Q: What does r2SCAN meta-GGA give for interstitial O in NiAl [Pm-3m] (another low site, O next to 3 Al and 2 Ni, 1.47 Å from the nearest ideal Ni site) (remark: rough, from a coarse k-mesh)?
A: The relaxation volume is 9.9 Å³.

Task: estimate the DD-r²SCAN result for the As-F pair (As(Si)–F(i)) in 4H-SiC (in its lowest form at each charge) (remark: not checked against measurements).
Answer: relaxation volume (charge 0) 10.4 Å³, slope of the formation energy with tensile biaxial strain in the (001) plane (charge 0) -264 meV/%, slope of the formation energy with tensile strain under uniaxial stress along [100] (charge 0, minimum over orientations) -109 meV/% and slope of the formation energy with tensile strain under uniaxial stress along [100] (charge 0, maximum over orientations) -98 meV/%

Task: estimate the HSE06 hybrid DFT result for interstitial H in hexagonal La2O3 [P-3m1] (in the lowest form on its migration path) (remark: a rival form or path lies close; not checked against measurements).
Answer: relaxation volume (charge +1, Fermi level at the valence band top) 5.9 Å³ and relaxation volume (charge +1, Fermi level at the conduction band bottom) 6.8 Å³

Q: What does HSE06 hybrid DFT give for interstitial As in θ-Al2O3 (in the lowest form on its migration path) (remark: a rival form or path lies close; not checked against measurements)?
A: The relaxation volume (charge -1, Fermi level at the valence band top) is 27.4 Å³ and the relaxation volume (charge -1, Fermi level at the conduction band bottom) is 20.1 Å³.

Q: What does r2SCAN meta-GGA give for an Al-on-Ru antisite defect in Ru2Al3 [I4/mmm]?
A: The relaxation volume (245-site supercell) is 4.1 Å³, the distance from the defect atom to the nearest Al atom is 2.68 Å and the displacement of the Al defect atom from the center of its site is 0.14 Å.

Q: What does r2SCAN meta-GGA give for an Al-on-Cu antisite defect in theta-CuAl2 (remark: not checked against measurements)?
A: The relaxation volume is 7.7 Å³, the slope of the formation energy with tensile biaxial strain in the (001) plane is -59 meV/% and the slope of the formation energy with tensile strain under uniaxial stress along [100] is -19 meV/%.

Task: estimate the r2SCAN meta-GGA result for B on Al's site next to C on N's site in wurtzite AlN [P63mc] (in its lowest form at each charge) (remark: not checked against measurements).
Answer: relaxation volume (charge +2, Fermi level at the valence band top) -0.2 Å³, relaxation volume (charge +2, Fermi level at the conduction band bottom) 13.2 Å³, slope of the formation energy with tensile biaxial strain in the (001) plane (charge +2, Fermi level at the valence band top) 275 meV/%, slope of the formation energy with tensile strain under uniaxial stress along [100] (charge +2, Fermi level at the valence band top, minimum over orientations) 67 meV/% and slope of the formation energy with tensile strain under uniaxial stress along [100] (charge +2, Fermi level at the valence band top, maximum over orientations) 161 meV/%

Q: What does DD-r²SCAN give for Fe on the Si site in sinoite (Si2N2O) (in its lowest form at each charge) (remark: not checked against measurements)?
A: The relaxation volume (charge -2, Fermi level at the valence band top) is 15.6 Å³ and the relaxation volume (charge -2, Fermi level at the conduction band bottom) is -4.7 Å³.

Task: estimate the r2SCAN meta-GGA result for the Si-vacancy pair (Si(Zr)–V(O)) in monoclinic ZrO2 (in its lowest form at each charge) (remark: not checked against measurements).
Answer: relaxation volume (charge -1, Fermi level at the valence band top) 4.7 Å³ and relaxation volume (charge -1, Fermi level at the conduction band bottom) 4.6 Å³

Task: estimate the DFT (PBEsol) result for a Pd-vacancy complex (Pd(Au)–V(Au)) in Au (in the lowest form on its migration path) (remark: a rival form or path lies close; this method missed its lab check).
Answer: relaxation volume -9.4 Å³

Task: estimate the HSE06 hybrid DFT result for Sn on Si's site in β-Si3N4 [P63/m] (in its lowest form at each charge) (remark: not checked against measurements).
Answer: relaxation volume (charge 0) 11.5 Å³, slope of the formation energy with tensile biaxial strain in the (001) plane (charge 0) -272 meV/%, slope of the formation energy with tensile strain under uniaxial stress along [100] (charge 0, minimum over orientations) -99 meV/% and slope of the formation energy with tensile strain under uniaxial stress along [100] (charge 0, maximum over orientations) -60 meV/%

Q: What does HSE06 hybrid DFT give for a P vacancy in GaP (in its lowest form at each charge) (remark: not checked against measurements)?
A: The relaxation volume (charge -1, Fermi level at the valence band top) is -20.6 Å³, the relaxation volume (charge -1, Fermi level at the conduction band bottom) is -17.4 Å³, the slope of the formation energy with tensile biaxial strain in the (001) plane (charge -1, Fermi level at the valence band top, minimum over orientations) is 31 meV/%, the slope of the formation energy with tensile biaxial strain in the (001) plane (charge -1, Fermi level at the valence band top, maximum over orientations) is 324 meV/%, the slope of the formation energy with tensile strain under uniaxial stress along [110] (charge -1, Fermi level at the valence band top, minimum over orientations) is 15 meV/% and the slope of the formation energy with tensile strain under uniaxial stress along [110] (charge -1, Fermi level at the valence band top, maximum over orientations) is 158 meV/%.